Relaxed structures from a DFT study of Zr on In's site next to interstitial F in In2O3 (Ia-3)

They can include metastable forms and reference structures, such as a clean host or a free molecule. Learned potentials proposed many of the starting structures, and made any amorphous part.

A periodic cell (FIn63O96Zr), relaxed in HSE06:
161
Lattice="-10.1395 0 10.1395 -10.1395 0 -10.1395 0 -10.1395 -10.1395" pbc="T T T"
In -10.48 -10.137 -17.739
O -8.965 -8.996 -16.733
O -11.627 -8.899 -16.287
Zr -10.076 -7.529 -15.523
In -7.583 -9.82 -15.207
O -11.497 -6.921 -14.161
F -9.273 -6.048 -14.247
O -13.7 -8.984 -14.108
O -9.069 -8.613 -14.038
O -6.285 -9.017 -13.645
In -4.733 -10.138 -12.674
In -12.729 -7.64 -12.658
In -7.629 -7.57 -12.69
In -10.427 -5.038 -12.655
O -11.342 -9.037 -11.683
O -8.934 -6.17 -11.635
O -8.576 -8.937 -11.272
O -14.109 -8.597 -11.33
O -3.957 -8.574 -11.333
O -6.182 -6.631 -11.34
O -11.691 -6.253 -11.318
O -11.26 -3.487 -11.315
In -10.142 -7.601 -10.477
In -12.666 -4.726 -10.151
In -12.673 -9.811 -10.13
In -2.538 -9.796 -10.139
In -7.59 -5.4 -10.124
In -15.196 -7.596 -9.809
In -5.07 -7.603 -9.799
In -10.137 -2.522 -9.787
O -16.755 -8.955 -9.041
O -6.636 -8.943 -9.027
O -13.622 -6.266 -9.04
O -3.492 -6.266 -9.019
O -8.573 -3.864 -9.019
O -11.705 -1.186 -9.016
O -11.253 -8.575 -8.94
O -1.114 -8.57 -8.937
O -9.03 -6.634 -8.927
O -14.093 -3.505 -8.947
O -14.01 -9.025 -8.575
O -3.871 -9.022 -8.565
O -16.382 -6.184 -8.604
O -6.257 -6.186 -8.572
O -11.334 -3.949 -8.569
O -8.937 -1.099 -8.548
In -17.711 -7.632 -7.667
In -12.672 -7.606 -7.605
In -7.611 -7.6 -7.607
In -2.526 -7.604 -7.602
In -14.869 -5.067 -7.609
In -9.8 -5.066 -7.603
In -4.72 -5.074 -7.603
In -12.679 -2.532 -7.604
In -7.599 -2.538 -7.602
O -8.95 -9.016 -6.639
O -11.34 -6.184 -6.636
O -1.133 -6.19 -6.622
O -16.414 -3.97 -6.625
O -6.259 -3.961 -6.636
O -14.012 -1.107 -6.631
O -16.319 -8.596 -6.276
O -6.191 -8.568 -6.271
O -3.947 -6.652 -6.27
O -14.098 -6.638 -6.275
O -18.672 -6.323 -6.336
O -9.028 -3.494 -6.264
O -11.261 -1.547 -6.261
O -11.709 -8.952 -6.181
O -8.58 -6.256 -6.186
O -13.645 -3.875 -6.19
O -3.494 -3.891 -6.171
O -6.625 -1.207 -6.183
In -10.146 -7.596 -5.416
In -15.219 -2.548 -5.41
In -5.063 -2.547 -5.411
In -7.61 -9.777 -5.077
In -12.68 -5.412 -5.073
In -7.614 -4.721 -5.07
In -12.674 -0.329 -5.07
In -2.571 -5.449 -5.045
In -17.794 -4.747 -5.027
In -15.21 -7.606 -4.736
In -5.091 -7.607 -4.724
In -10.144 -2.528 -4.727
O -13.655 -8.952 -3.955
O -16.74 -6.267 -3.968
O -6.659 -6.26 -3.965
O -11.707 -3.871 -3.962
O -8.574 -1.193 -3.952
O -9.043 -8.548 -3.876
O -11.265 -6.631 -3.879
O -1.545 -3.959 -3.928
O -16.333 -3.51 -3.87
O -6.192 -3.499 -3.877
O -14.096 -1.588 -3.875
O -3.951 -1.577 -3.872
O -6.284 -9.021 -3.5
O -14.009 -6.183 -3.507
O -3.932 -6.195 -3.489
O -8.951 -3.942 -3.506
O -11.34 -1.112 -3.503
O -19.09 -3.757 -3.396
In -9.797 -10.128 -2.536
In -12.682 -7.601 -2.539
In -7.617 -7.597 -2.544
In -15.548 -5.063 -2.534
In -10.488 -5.065 -2.544
In -5.432 -5.064 -2.536
In -2.534 -2.552 -2.533
In -17.713 -2.477 -2.515
In -12.677 -2.538 -2.537
In -7.607 -2.531 -2.536
In -14.878 -0.016 -2.549
In -9.808 -0.01 -2.52
O -11.343 -9.024 -1.569
O -8.95 -6.171 -1.589
O -14.005 -3.96 -1.56
O -3.88 -3.954 -1.567
O -6.266 -1.111 -1.567
O -16.395 -1.097 -1.545
O -6.188 -6.637 -1.204
O -11.25 -3.5 -1.195
O -9.022 -1.562 -1.188
O -19.166 -1.527 -1.165
O -8.575 -8.931 -1.115
O -11.71 -6.263 -1.12
O -16.754 -3.862 -1.096
O -6.639 -3.868 -1.119
O -13.642 -1.202 -1.112
O -3.505 -1.193 -1.116
In -10.147 -7.602 -0.363
In -15.198 -2.538 -0.329
In -5.068 -2.532 -0.343
In -7.604 -5.414 -0.022
In -12.67 -4.727 -0.002
In -17.751 -0.335 0.006
In -7.605 -0.338 0.001
In -10.137 -2.531 0.344
O -9.014 -6.643 1.141
O -8.562 -3.869 1.11
O -11.702 -1.201 1.129
O -14.083 -3.507 1.207
O -16.321 -1.566 1.201
O -6.186 -1.566 1.195
O -11.326 -3.961 1.562
O -8.942 -1.122 1.576
In -9.77 -5.069 2.49
In -7.599 -2.545 2.55
In -15.533 -0.014 2.533
In -10.481 -0.002 2.542
In -5.416 -0.001 2.536
In -12.659 -2.551 2.55
O -14.003 -1.13 3.508
O -9.024 -3.544 3.904
O -11.242 -1.578 3.889
O -6.636 -1.195 3.955
In -12.672 -0.35 5.077
In -10.124 -2.522 5.438
O -8.569 -1.132 6.187
O -11.341 -1.131 6.644

A periodic cell (FIn63O96Zr), relaxed in DD-r2SCAN (23.2% exact exchange):
161
Lattice="-10.079 0 10.079 -10.079 0 -10.079 0 -10.079 -10.079" pbc="T T T"
In -10.415 -10.078 -17.634
O -8.905 -8.946 -16.637
O -11.56 -8.841 -16.181
Zr -10.011 -7.483 -15.428
In -7.535 -9.766 -15.115
F -9.176 -6.03 -14.144
O -13.61 -8.923 -14.025
O -9.016 -8.572 -13.951
O -11.406 -6.841 -14.046
O -6.25 -8.966 -13.562
In -12.653 -7.592 -12.578
In -7.587 -7.52 -12.619
In -10.372 -5.029 -12.596
O -11.277 -8.987 -11.614
O -8.883 -6.133 -11.564
O -14.029 -8.548 -11.263
O -3.935 -8.524 -11.266
O -6.144 -6.593 -11.275
O -11.188 -3.474 -11.254
O -8.524 -8.883 -11.202
O -11.625 -6.222 -11.239
In -10.082 -7.557 -10.412
In -12.597 -9.754 -10.069
In -2.522 -9.74 -10.078
In -7.546 -5.368 -10.065
In -12.589 -4.699 -10.09
In -15.104 -7.551 -9.75
In -5.04 -7.558 -9.742
In -10.077 -2.511 -9.734
O -16.652 -8.902 -8.991
O -6.595 -8.888 -8.975
O -13.541 -6.231 -8.986
O -3.471 -6.231 -8.967
O -8.522 -3.841 -8.968
O -11.634 -1.182 -8.966
O -11.182 -8.526 -8.884
O -1.103 -8.519 -8.878
O -8.978 -6.597 -8.87
O -14.011 -3.484 -8.891
O -16.287 -6.144 -8.552
O -13.923 -8.975 -8.522
O -3.845 -8.971 -8.513
O -6.221 -6.147 -8.521
O -11.268 -3.928 -8.517
O -8.881 -1.091 -8.498
In -17.603 -7.588 -7.623
In -12.595 -7.561 -7.559
In -7.564 -7.555 -7.56
In -2.511 -7.559 -7.555
In -14.781 -5.037 -7.562
In -9.742 -5.037 -7.558
In -4.693 -5.044 -7.559
In -12.603 -2.517 -7.559
In -7.554 -2.525 -7.558
O -8.893 -8.967 -6.599
O -11.273 -6.144 -6.596
O -1.132 -6.146 -6.577
O -16.318 -3.95 -6.584
O -6.224 -3.941 -6.596
O -13.924 -1.098 -6.592
O -18.556 -6.282 -6.299
O -16.218 -8.546 -6.24
O -6.149 -8.517 -6.235
O -14.015 -6.599 -6.239
O -3.925 -6.612 -6.234
O -8.977 -3.474 -6.229
O -11.19 -1.536 -6.226
O -11.639 -8.896 -6.141
O -8.527 -6.222 -6.145
O -3.476 -3.865 -6.134
O -13.563 -3.849 -6.15
O -6.585 -1.204 -6.144
In -10.084 -7.552 -5.382
In -15.128 -2.532 -5.377
In -5.033 -2.532 -5.377
In -7.563 -9.721 -5.046
In -12.603 -5.379 -5.042
In -2.559 -5.41 -5.016
In -17.686 -4.718 -4.994
In -7.568 -4.694 -5.04
In -12.597 -0.327 -5.039
In -15.116 -7.562 -4.708
In -5.059 -7.562 -4.696
In -10.083 -2.514 -4.7
O -13.572 -8.897 -3.933
O -11.193 -6.594 -3.853
O -16.632 -6.232 -3.949
O -6.618 -6.226 -3.943
O -1.538 -3.925 -3.914
O -11.637 -3.847 -3.941
O -6.152 -3.479 -3.852
O -14.014 -1.577 -3.85
O -8.522 -1.193 -3.931
O -8.989 -8.499 -3.849
O -16.233 -3.488 -3.844
O -3.93 -1.568 -3.846
O -6.245 -8.972 -3.479
O -3.905 -6.156 -3.468
O -13.919 -6.144 -3.484
O -8.895 -3.924 -3.484
O -11.273 -1.105 -3.482
O -18.978 -3.743 -3.377
In -9.739 -10.068 -2.521
In -12.605 -7.557 -2.523
In -7.569 -7.554 -2.527
In -15.453 -5.035 -2.52
In -10.424 -5.037 -2.529
In -5.399 -5.034 -2.52
In -17.61 -2.465 -2.5
In -12.6 -2.524 -2.522
In -7.561 -2.518 -2.52
In -2.516 -2.537 -2.517
In -14.788 -0.017 -2.532
In -9.749 -0.014 -2.503
In -4.705 0.001 -2.519
O -11.276 -8.973 -1.557
O -8.893 -6.133 -1.578
O -13.919 -3.939 -1.552
O -3.854 -3.935 -1.558
O -6.23 -1.104 -1.557
O -16.298 -1.09 -1.535
O -6.147 -6.599 -1.199
O -11.179 -3.48 -1.19
O -8.97 -1.555 -1.182
O -19.054 -1.52 -1.162
O -8.523 -8.877 -1.104
O -11.639 -6.229 -1.11
O -16.654 -3.839 -1.088
O -6.599 -3.844 -1.108
O -13.559 -1.198 -1.103
O -3.483 -1.189 -1.106
In -10.086 -7.558 -0.359
In -15.107 -2.523 -0.328
In -5.037 -2.518 -0.34
In -7.558 -5.382 -0.02
In -12.594 -4.7 -0.002
In -17.644 -0.335 0.006
In -7.559 -0.335 0.001
In -10.076 -2.517 0.342
O -8.963 -6.605 1.138
O -8.51 -3.844 1.1
O -11.632 -1.198 1.12
O -14.001 -3.486 1.201
O -16.22 -1.559 1.196
O -6.146 -1.558 1.191
O -11.261 -3.942 1.553
O -8.886 -1.112 1.567
In -9.712 -5.037 2.475
In -12.583 -2.535 2.535
In -7.554 -2.53 2.535
In -15.439 -0.015 2.518
In -10.417 -0.003 2.528
In -5.382 -0.002 2.521
O -13.917 -1.12 3.487
O -8.974 -3.523 3.878
O -11.172 -1.568 3.863
O -6.596 -1.19 3.934
In -12.596 -0.347 5.047
In -10.064 -2.507 5.405
O -8.516 -1.13 6.148
O -11.275 -1.119 6.606

A periodic cell (FIn63O96Zr), relaxed in r2SCAN:
161
Lattice="-10.1569 0 10.1569 -10.1569 0 -10.1569 0 -10.1569 -10.1569" pbc="T T T"
In -10.496 -10.155 -17.769
O -8.977 -9.014 -16.764
O -11.645 -8.908 -16.305
Zr -10.086 -7.541 -15.547
In -7.594 -9.84 -15.233
F -9.259 -6.067 -14.263
O -11.497 -6.904 -14.16
O -13.715 -8.993 -14.132
O -9.086 -8.631 -14.061
O -6.297 -9.034 -13.666
In -12.751 -7.652 -12.676
In -7.644 -7.581 -12.715
In -10.454 -5.066 -12.692
O -11.362 -9.055 -11.706
O -8.952 -6.183 -11.657
O -3.964 -8.589 -11.352
O -6.193 -6.645 -11.36
O -8.588 -8.954 -11.29
O -14.136 -8.614 -11.349
O -11.717 -6.27 -11.328
O -11.275 -3.5 -11.34
In -10.16 -7.616 -10.494
In -2.542 -9.814 -10.155
In -12.686 -4.735 -10.168
In -12.694 -9.829 -10.147
In -7.605 -5.411 -10.143
In -15.22 -7.609 -9.825
In -5.078 -7.616 -9.815
In -10.155 -2.53 -9.808
O -16.781 -8.972 -9.06
O -13.645 -6.278 -9.054
O -6.647 -8.958 -9.043
O -11.27 -8.59 -8.954
O -3.495 -6.278 -9.034
O -8.587 -3.872 -9.036
O -14.117 -3.51 -8.961
O -11.725 -1.19 -9.034
O -1.113 -8.583 -8.948
O -9.046 -6.648 -8.941
O -14.032 -9.043 -8.587
O -3.875 -9.039 -8.577
O -16.412 -6.194 -8.617
O -6.268 -6.197 -8.585
O -11.354 -3.956 -8.582
O -8.951 -1.102 -8.562
In -17.741 -7.649 -7.683
In -12.693 -7.62 -7.617
In -7.623 -7.613 -7.619
In -2.528 -7.617 -7.612
In -14.895 -5.076 -7.621
In -9.816 -5.076 -7.616
In -4.728 -5.083 -7.617
In -12.7 -2.536 -7.617
In -7.612 -2.544 -7.616
O -8.964 -9.034 -6.652
O -11.359 -6.193 -6.649
O -1.138 -6.195 -6.626
O -16.444 -3.981 -6.635
O -6.271 -3.971 -6.648
O -14.034 -1.108 -6.643
O -16.346 -8.61 -6.287
O -6.199 -8.582 -6.282
O -14.122 -6.651 -6.286
O -3.953 -6.665 -6.28
O -18.7 -6.334 -6.347
O -9.045 -3.5 -6.276
O -11.278 -1.549 -6.273
O -11.73 -8.967 -6.19
O -8.592 -6.269 -6.195
O -13.667 -3.881 -6.199
O -3.5 -3.897 -6.183
O -6.637 -1.212 -6.194
In -10.162 -7.61 -5.425
In -15.244 -2.552 -5.419
In -5.071 -2.552 -5.42
In -7.622 -9.795 -5.085
In -2.577 -5.454 -5.055
In -12.701 -5.422 -5.081
In -7.627 -4.729 -5.079
In -12.693 -0.329 -5.078
In -17.824 -4.755 -5.033
In -15.234 -7.62 -4.744
In -5.099 -7.62 -4.732
In -10.16 -2.533 -4.735
O -13.676 -8.967 -3.961
O -16.764 -6.279 -3.977
O -6.67 -6.272 -3.972
O -11.728 -3.878 -3.97
O -8.586 -1.198 -3.959
O -9.057 -8.563 -3.881
O -11.282 -6.646 -3.884
O -1.55 -3.958 -3.943
O -16.36 -3.513 -3.874
O -6.201 -3.504 -3.883
O -14.12 -1.59 -3.882
O -3.959 -1.582 -3.877
O -6.292 -9.039 -3.505
O -14.03 -6.193 -3.51
O -3.935 -6.205 -3.494
O -8.965 -3.952 -3.51
O -11.359 -1.114 -3.507
O -19.125 -3.77 -3.4
In -14.902 -0.017 -2.553
In -9.813 -10.146 -2.541
In -12.703 -7.616 -2.542
In -7.628 -7.612 -2.547
In -15.574 -5.074 -2.539
In -10.505 -5.075 -2.549
In -5.44 -5.073 -2.54
In -2.536 -2.557 -2.537
In -17.745 -2.483 -2.519
In -12.697 -2.544 -2.542
In -7.619 -2.536 -2.54
In -9.823 -0.013 -2.522
In -4.741 0.001 -2.539
O -11.362 -9.041 -1.571
O -8.963 -6.182 -1.592
O -14.029 -3.968 -1.565
O -3.885 -3.964 -1.571
O -6.277 -1.113 -1.57
O -16.423 -1.099 -1.547
O -6.196 -6.651 -1.207
O -11.267 -3.506 -1.198
O -9.037 -1.569 -1.189
O -19.2 -1.533 -1.17
O -8.587 -8.947 -1.114
O -11.731 -6.275 -1.121
O -16.785 -3.87 -1.098
O -6.651 -3.875 -1.119
O -13.663 -1.206 -1.114
O -3.508 -1.197 -1.117
In -10.164 -7.616 -0.363
In -15.224 -2.543 -0.331
In -5.076 -2.537 -0.343
In -7.616 -5.424 -0.021
In -12.692 -4.736 -0.003
In -17.781 -0.338 0.006
In -7.617 -0.339 0.001
In -10.154 -2.537 0.345
O -9.032 -6.658 1.146
O -8.574 -3.876 1.11
O -11.724 -1.206 1.13
O -14.108 -3.512 1.209
O -16.348 -1.572 1.203
O -6.195 -1.572 1.199
O -11.347 -3.97 1.566
O -8.956 -1.123 1.581
In -9.788 -5.078 2.494
In -15.559 -0.016 2.537
In -10.498 -0.004 2.547
In -5.424 -0.002 2.541
In -12.68 -2.555 2.554
In -7.612 -2.551 2.555
O -14.025 -1.131 3.513
O -9.043 -3.551 3.909
O -11.26 -1.582 3.894
O -6.648 -1.198 3.963
In -12.693 -0.351 5.086
In -10.142 -2.526 5.447
O -8.581 -1.138 6.197
O -11.361 -1.13 6.658
